## Sr2SiGeS6 (Fm-3m)
r2SCAN results
average DOS within approximately ±0.4 eV of the Fermi level: 0.456 states/eV per atom
G_VRH: 37.73 GPa
Young's modulus (Voigt–Reuss–Hill average): 95.90 GPa
Voigt-Reuss-Hill Poisson ratio ν_VRH: 0.271
polycrystalline longitudinal elastic wave velocity vl: 5.712 km s⁻¹
transverse acoustic velocity vT in polycrystalline form: 3.201 km s⁻¹

## Hf4CuGa (P4/mcc), neutral B interstitial, 24-atom cell
HSE12s results
average DOS within approximately ±0.4 eV of the Fermi level: 0.753 states/eV per atom

## 1T-TiTe2, Ta_Ti, 1 in 9
HISS results
average DOS within approximately ±0.4 eV of the Fermi level: 0.265 states/eV per atom

## HfCo2Si2 (#139), Bi_Si, 1 in 10
HSE12s results
average DOS within approximately ±0.4 eV of the Fermi level: 0.285 states/eV per atom

## TaW3S2Se6 (Pmm2), Te substituting for Se (site 1 of 3), 1 in 12
OFR2 results
average DOS within approximately ±0.4 eV of the Fermi level: 0.343 states/eV per atom

## Cu9LaSr2 (#12), neutral La_Sr, 36-atom cell
HSE06 results
average DOS within approximately ±0.4 eV of the Fermi level: 0.422 states/eV per atom

## AlIn2Mg9 (#123), neutral Mg_In, 48-atom cell
TM results
average DOS within approximately ±0.4 eV of the Fermi level: 0.406 states/eV per atom

## MgSc2Au4Al (R-3m), In substituting for Mg, 1 in 4
r²SCAN+D3(BJ)-ATM results
average DOS within approximately ±0.4 eV of the Fermi level: 0.426 states/eV per atom

## MoHfCN (#157)
r²SCAN+SOC results
average DOS within approximately ±0.4 eV of the Fermi level: 0.412 states/eV per atom

## ordered Sn0.5Ge0.5 (#8), Si_Ge (site 4 of 4), 1 in 16
PBEsol results
average DOS within approximately ±0.4 eV of the Fermi level: 0.162 states/eV per atom

## Al3IrSc4 (#47)
MS-B86bl results
average DOS within approximately ±0.4 eV of the Fermi level: 0.381 states/eV per atom

## PbCa10Sb5 (#38), far pair
OFR2 results
average DOS within approximately ±0.4 eV of the Fermi level: 0.271 states/eV per atom

## InAuHf (#187), Ag_Au, 1 in 12
HSE06 results
remark: doubtful
average DOS within approximately ±0.4 eV of the Fermi level: 0.376 states/eV per atom

## SnAl3Hf12 (#123)
r²SCAN+SOC results
average DOS within approximately ±0.4 eV of the Fermi level: 0.817 states/eV per atom

## Co5Se8 (I-4m2), neutral H interstitial, 26-atom cell
LDA results
average DOS within approximately ±0.4 eV of the Fermi level: 0.628 states/eV per atom

## Ca3ScAu4 (P4/mmm)
TM results
average DOS within approximately ±0.4 eV of the Fermi level: 0.643 states/eV per atom

## ordered MgIn0.5Ga0.5 (#123), neutral V_Ga, 32-atom cell
HISS results
average DOS within approximately ±0.4 eV of the Fermi level: 0.346 states/eV per atom

## Cu6Ag (#148)
rMS-RPBEl results
average DOS within approximately ±0.4 eV of the Fermi level: 0.299 states/eV per atom

## Pt2MoSi3 (#26), In_Si (next to 1 Mo, 5 Pt and 2 Si), 1 in 12
r2SCAN results
average DOS within approximately ±0.4 eV of the Fermi level: 0.200 states/eV per atom

## SnSc3CN (#164), neutral Sc_Sn, 36-atom cell
r2SCAN results
remark: doubtful: the average over energy may be far from the value at the Fermi level itself, and can even change the other way
average DOS within approximately ±0.4 eV of the Fermi level: 0.389 states/eV per atom

## BiNiF6 (R-3), Pb substituting for Bi, 1 in 4
LDA results
average DOS within approximately ±0.4 eV of the Fermi level: 0.425 states/eV per atom
spin polarisation in the vicinity of the Fermi level: -11.87 %
maximum local spin moment: 1.088 μ_B

## ordered YCuGe0.5Sn0.5 (#156)
HSE06 results
remark: doubtful
average DOS within approximately ±0.4 eV of the Fermi level: 0.128 states/eV per atom

## RuPtZnAl (F-43m)
r2SCAN results
average DOS within approximately ±0.4 eV of the Fermi level: 0.304 states/eV per atom

## ZrPdAg (P4/nmm), Sc substituting for Zr, 1 in 8
PBEsol results
average DOS within approximately ±0.4 eV of the Fermi level: 0.668 states/eV per atom

## Zn2Ti3O (#213), Al_Zn, 1 in 8
r²SCAN+rVV10 results
average DOS within approximately ±0.4 eV of the Fermi level: 0.782 states/eV per atom

## LaScTiIr2 (I-4m2), Zr substituting for Sc, 1 in 5
HSE06 results
remark: doubtful: the average over energy may be far from the value at the Fermi level itself, and can even change the other way
average DOS within approximately ±0.4 eV of the Fermi level: 0.753 states/eV per atom

## Pt3Ni2CuAl6 (P2/m), Au substituting for Ni, 1 in 4
PBEsol results
average DOS within approximately ±0.4 eV of the Fermi level: 0.304 states/eV per atom

## MoTaS2Se2 (#26), neutral V_S (next to 1 Mo and 2 Ta), 24-atom cell
r²SCAN+D3(BJ) results
average DOS within approximately ±0.4 eV of the Fermi level: 0.366 states/eV per atom

## Ga5InN5Sb (#156)
HSE06 results
average DOS within approximately ±0.4 eV of the Fermi level: 0.075 states/eV per atom

## BiAg3Te4 (#12), P_Te (next to 4 Ag and 2 Bi), 1 in 12
LDA results
average DOS within approximately ±0.4 eV of the Fermi level: 0.459 states/eV per atom

## Al3RhMg3Si2 (#157)
BEEF-vdW results
average DOS within approximately ±0.4 eV of the Fermi level: 0.329 states/eV per atom

## NiAs-type SnPt, vanadium at the Sn position, 1 in 16
PBEsol results
average DOS within approximately ±0.4 eV of the Fermi level: 0.468 states/eV per atom
spin polarisation in the vicinity of the Fermi level: 18.95 %
net spin magnetisation per cell: 1.951 μ_B
maximum local spin moment: 1.736 μ_B